Formula; Case; Functional; Forming H–C bond length [Å]; Mayer bond order of the developing hydrogen–carbon bond
transition state of the gas-phase protolysis Ni(CH2CHCH2)Cp + (CH3)3CNH2 → Ni((CH3)3CNH)Cp + CH3CHCH2; on the S = 1 surface; ωB97X-D3(BJ); 1.34; 0.63